[RPBE] trigonal Mg6O4SeS (space group #164) (remark: doubtful: it includes the strain energy of another functional's geometry): formation energy = -1.85 eV per atom
[r2SCAN meta-GGA] Ti2S2TeSe (space group P3m1) (remark: doubtful: it includes the strain energy of another functional's geometry): formation energy = -1.28 eV per atom
[DFT (PBEsol)] CdI2, sheet: formation energy = -0.76 eV per atom
[r2SCAN+rVV10] AuO2 (space group P42/mnm) (remark: doubtful: it includes the strain energy of another functional's geometry): formation energy = 0.04 eV per atom
[DFT (PBEsol)] tetragonal TaVO5 (space group #107): formation energy = -2.45 eV per atom
[DFT (PBE)] tetragonal AgCoSn (space group #139) (remark: doubtful: it includes the strain energy of another functional's geometry): formation energy = 0.24 eV per atom
[r2SCAN meta-GGA] RuCrCN (space group P63mc): formation energy = 0.19 eV per atom
[RPBE+D3] tetragonal CdSnO2 (space group #99) (remark: doubtful: it includes the strain energy of another functional's geometry): formation energy = -0.97 eV per atom